Computed values

When Na₃AmI₆ in C2 is calculated with r2SCAN+rVV10, the electrons per atom (filled shells, Am 6d) is 2.0, the electrons per atom (filled shells, Am 5f) is 6.4, the band centre from the valence band top (filled shells, Am 5f) is -0.81 eV, the electrons per atom (filled shells, I 5p) is 5.4 and the band centre from the valence band top (filled shells, I 5p) is -1.48 eV.
When La₂Cu₃AlGe₄ in P4̄m2 is calculated with DFT (r2SCAN), the electrons per atom (filled shells, La 5d) is 2.2, the band centre from the Fermi level (filled shells, La 5d) is -3.04 eV, the electrons per atom (filled shells, La 4f) is 0.2, the band centre from the Fermi level (filled shells, La 4f) is -1.99 eV, the electrons per atom (filled shells, Cu 3d) is 9.7 and the band centre from the Fermi level (filled shells, Cu 3d) is -3.65 eV.
When La₂Ni₃InSi₄ in P4̄m2 is calculated with DFT (r2SCAN), the electrons per atom (filled shells, La 5d) is 2.4, the band centre from the Fermi level (filled shells, La 5d) is -2.94 eV, the electrons per atom (filled shells, La 4f) is 0.2, the band centre from the Fermi level (filled shells, La 4f) is -1.97 eV, the electrons per atom (filled shells, Ni 3d) is 8.9 and the band centre from the Fermi level (filled shells, Ni 3d) is -2.14 eV.
We ran DFT (r2SCAN) on Cs₄NaU₃O₁₂ in Im3̄m and found that its electrons per atom (filled shells, O 2p) is 4.6 and its band centre from the Fermi level (filled shells, O 2p) is -1.95 eV.
We ran r2SCAN+rVV10 on Sr₂In₃PaSe₆ in C2/m and found that its electrons per atom (filled shells, Se 4p) is 4.7 and its band centre from the valence band top (filled shells, Se 4p) is -2.42 eV.
We ran DFT (r2SCAN) on Y5Pt2In4 in Pbam and found that its electrons per atom (filled shells, Y 4d) is 2.1, its band centre from the Fermi level (filled shells, Y 4d) is -2.36 eV, its electrons per atom (filled shells, Pt 5d) is 8.9, its band centre from the Fermi level (filled shells, Pt 5d) is -3.65 eV, its electrons per atom (filled shells, In 5s) is 1.2 and its band centre from the Fermi level (filled shells, In 5s) is -5.82 eV.
When Np₄Ru₇Ge₆ in Im3̄m is calculated with DFT (r2SCAN), the electrons per atom (filled shells, Np 6d) is 2.7, the band centre from the Fermi level (filled shells, Np 6d) is -3.42 eV, the electrons per atom (filled shells, Np 5f) is 4.0, the band centre from the Fermi level (filled shells, Np 5f) is -1.36 eV, the electrons per atom (filled shells, Ru 4d) is 7.2 and the band centre from the Fermi level (filled shells, Ru 4d) is -2.65 eV.
We ran DFT (r2SCAN) on Pd6Cu5Sb in Cmmm and found that its electrons per atom (filled shells, Sb 5p) is 3.3 and its band centre from the Fermi level (filled shells, Sb 5p) is -4.98 eV.
When NiRh2Se4 in C2/m is calculated with DFT (r2SCAN), the electrons per atom (filled shells, Ni 3d) is 8.6, the band centre from the Fermi level (filled shells, Ni 3d) is -2.54 eV, the electrons per atom (filled shells, Rh 4d) is 8.0, the band centre from the Fermi level (filled shells, Rh 4d) is -2.80 eV, the electrons per atom (filled shells, Se 4p) is 4.4 and the band centre from the Fermi level (filled shells, Se 4p) is -3.96 eV.
When MgInSn₄ in P2₁/c is calculated with DFT (r2SCAN), the electrons per atom (filled shells, In 5s) is 1.4, the band centre from the Fermi level (filled shells, In 5s) is -4.84 eV, the electrons per atom (filled shells, In 5p) is 2.0, the band centre from the Fermi level (filled shells, In 5p) is -3.72 eV, the electrons per atom (filled shells, Sn 5s) is 1.6 and the band centre from the Fermi level (filled shells, Sn 5s) is -6.67 eV.
When Ba5PbI4 in I4/m is calculated with r2SCAN+rVV10, the electrons per atom (filled shells, I 5p) is 5.7 and the band centre from the Fermi level (filled shells, I 5p) is -5.56 eV.
We ran DFT (r2SCAN) on TaW3 in Fm-3m and found that its electrons per atom (filled shells, Ta 5d) is 4.0, its band centre from the Fermi level (filled shells, Ta 5d) is -2.50 eV, its electrons per atom (filled shells, W 5d) is 4.9 and its band centre from the Fermi level (filled shells, W 5d) is -2.61 eV.